Calculated properties

RuCuAl4 (space group R-3m, rhombohedral), neutral Al_Ru, 24 atoms per supercell, pure elements as reference / r²SCAN (remark: doubtful: it includes the strain energy of another functional's geometry) / defect formation energy: 1.48 eV
GaAlP2 (space group P3m1, trigonal), neutral Al_P (site 4 of 6), 36 atoms per supercell, pure elements as reference / GGA-PBE (remark: doubtful: it includes the strain energy of another functional's geometry) / defect formation energy: 4.13 eV
Na4SiO4 (space group P-1), neutral Na vacancy (site 1 of 4), 36-atom cell, from the pure elements / PBE+D3 (remark: doubtful: it includes the strain energy of another functional's geometry) / defect formation energy: 3.78 eV
Na2Si2Se5 (space group Cmcm, orthorhombic), neutral V_Si (site 1 of 2), 36 atoms per supercell, pure elements as reference / GGA-PBE (remark: doubtful: it includes the strain energy of another functional's geometry) / defect formation energy: 3.01 eV